DFT results

one I atom replacing one Si atom 2.7 Å under the Si-terminated (011) face of IrSi, indexed with b < a < c; r2SCAN+rVV10 on rescaled rev-vdW-DF2 geometries (remark: the same calculation in rev-vdW-DF2 missed its lab check on pure metals; a whole plane shifted sideways, so it may depend on the slab's size; reference state: a whole plane shifted sideways, so it may depend on the slab's size); impurity segregation energy, E(this site) − E(same site type 4.5 Å deep) 0.63 eV
w-Al0.67Sc0.33N(0001) capacitor (Pt(111) electrodes, shorted, V = 0), 8 cation planes thick, ordered alloy with zigzag chains of the rarer cation, fcc Pt strained to fit the film, abrupt single-domain model, with 1/3 H added for each outermost cation at its top interface, polarized away from the top interface, planes counted from the interface that the polarization points away from; r2SCAN+rVV10 (remark: not checked against measurements); mean QTAIM charge of the cations in cation plane 1 2.23 e; mean QTAIM charge of the cations in cation plane 2 2.24 e; mean QTAIM charge of the cations in cation plane 3 2.23 e; mean QTAIM charge of the cations in cation plane 4 2.23 e; mean QTAIM charge of the cations in cation plane 5 2.23 e; mean QTAIM charge of the cations in cation plane 6 2.23 e
amorphous In-Ga oxide (In:Ga = 1:5), In atom (bonded to 5 O; 3.94 Å from the defect) at an O vacancy holding two H (charge +2; as one H on metal and a hydroxyl; the missing O was bonded to 1 In and 3 Ga; nearest metals Ga at 1.9 Å, Ga at 2.2 Å, Ga at 2.3 Å, In at 2.5 Å and Ga at 3.6 Å); DFT (r2SCAN) (remark: not checked against measurements; a learned potential made the glass; without the cell's charged background, about 0.2 eV higher per unit of positive charge; with the core hole its sign may differ); ΔEB(In 1s, initial state) with respect to the pristine-film In average -0.01 eV; initial-state In 1s core-level shift (CLS) from the same atom's binding energy in the pristine structure 0.27 eV
amorphous SiO2 with 4.1 OH per nm², band of the O-H stretch of weakly hydrogen-bonded OH bonded to Si (one mode per cell) at the reacting site after the step O-H* + Si2Cl6 → O-Si(SiCl3)Cl2* + HCl (SiCl3 = trichlorosilyl), 1.5 nm² cell; DFT (PBEsol) (remark: not checked against measurements; one small patch, and a learned potential made the glass; the product may have lower forms); integrated IR absorption intensity per cell, polarised along the surface normal 79 km/mol
Ru(CH3NC(CH3)NCH2)(Me-amd) adsorbed on Ru/Si-terminated CsCl-type RuSi(110), Me-amd: N,N'-dimethylacetamidinate; optB88-vdW//rev-vdW-DF2 (remark: the same calculation in rev-vdW-DF2 missed its lab check); formation energy referenced to solid Ru and gas-phase CH4, NH3 and H2 7.79 eV
tetragonal (P42/nmc) ZrO2 with Y on 12.5% of the cation sites and compensating vacancies on 3.12% of the O sites, with the dopants filling adjacent cation planes in turn, normal to the polar phase's b axis, stress-free, Zr28Y4O62 cell; DFT-LDA; minimum pseudocubic lattice parameter 5.078 Å; bpc (apc ≤ bpc ≤ cpc) 5.080 Å; length of the longest pseudocubic cell edge 5.089 Å
gas-phase reaction Rh(Me-amd)(CO)2 + NH3 → Rh(NH2)(CO)2 + HMe-amd, Me-amd: N,N'-dimethylacetamidinato; ωB97M-V//PBE0-D3(BJ) (remark: not checked against measurements; the saddle lies below the separated products; the reactants first form a complex; the barrier from the reactants' complex may be much higher); enthalpy of activation at 298 K (one step, relative to separated reactants) -9.2 kJ/mol; Gibbs free energy of activation at 298 K and 1 bar (one step, relative to separated reactants) 42 kJ/mol; Gibbs free energy of activation at 500 K and 1 bar (one step, relative to separated reactants) 75 kJ/mol; Gibbs free energy of activation at 700 K and 1 bar (one step, relative to separated reactants) 108 kJ/mol
interstitial H in amorphous Ga-Zn oxide (Ga:Zn = 2:1), 168-atom sample no. 4; HISS + transition-state theory with r2SCAN prefactors (remark: a learned potential made the glass; the activation energy is too high, to judge by measurements); log₁₀(D / cm² s⁻¹) in charge state +1 at 100 °C -22.1; log₁₀(D / cm² s⁻¹) in charge state +1 at 200 °C -17.6; log₁₀(D / cm² s⁻¹) in charge state +1 at 300 °C -14.6; log₁₀(D / cm² s⁻¹) in charge state +1 at 400 °C -12.5
diamond cubic Si (No. 227), Ta_i, charge +1, spin 1, about C3v symmetry, nucleus: Si with 4 Si at 2.33 to 2.46 Å and 1 Ta at 2.44 Å, 2.44 Å from the atom with the most spin; hybrid DFT (HSE06) (remark: the ground state is unsure; sensitive to the k-mesh; the isotropic part lacks core polarization); isotropic part of the ²⁹Si hyperfine tensor 10.2 MHz; anisotropic ²⁹Si hyperfine constant b (A∥ = a + 2b) -0.06 MHz
isolated neutral He–Li atom pair, most stable electronic state found within the spin-unrestricted approach; scalar-relativistic r2SCAN; Nα − Nβ at R = 0.25 Å 1; Nα − Nβ at R = 0.3 Å 1; Nα − Nβ at R = 0.35 Å 1; Nα − Nβ at R = 0.4 Å 1; Nα − Nβ at R = 0.45 Å 1; Nα − Nβ at R = 0.5 Å 1
the reaction TaI5* + SiH3* → TaI4* + SiH3I* on Si-terminated TaSi2(10-12); harmonic transition-state theory on optB88-vdW//rev-vdW-DF2 (remark: the same calculation in rev-vdW-DF2 missed its lab check on barriers; close to its periodic image, so may depend on the cell's size; the barrier may be far too high, as the path may not begin at the reactant's lowest pose; further bonds break past the saddle); lg(kf/s⁻¹) at 200 °C, site-normalised, unit coverages 2.4; lg(kf/s⁻¹) at 300 °C, site-normalised, unit coverages 4.3; lg(kf/s⁻¹) at 400 °C, site-normalised, unit coverages 5.6; log10 of the backward rate constant in site⁻¹ s⁻¹ at 300 °C and unit coverages 3.4
the gas-phase reaction InMe2(NMe2) → InHMe2 + MeN=CH2; ωB97M(2)//PBE0-D3(BJ) (remark: not checked against measurements); one-step enthalpic barrier at 298 K 144.9 kJ/mol